Computed values

vanadium diselenide (VSe₂) (P-3m1); PBE+D3(BJ); DOS within ~0.2 eV of EF 0.649 states/eV per atom; average vF 3.304 10⁵ m/s; electron spin polarization in an energy window around EF -0.90 %; largest local spin magnetic moment μ_spin 0.476 μ_B
ε-Ag₃Sn (Pmmn), (100)-oriented surface, t_film = 9.8 Å; r²SCAN+rVV10; DOS within ~0.2 eV of EF 0.252 states/eV per atom
Co₃Ga (P6₃/mmc), (0001)-oriented surface, t_film = 6.1 Å; WC; DOS within ~0.2 eV of EF 1.268 states/eV per atom; electron spin polarization in an energy window around EF -69.03 %; largest local spin magnetic moment μ_spin 1.561 μ_B
body-centered tetragonal indium; GGA-PBEsol; DOS within ~0.2 eV of EF 0.462 states/eV per atom; average vF 14.41 10⁵ m/s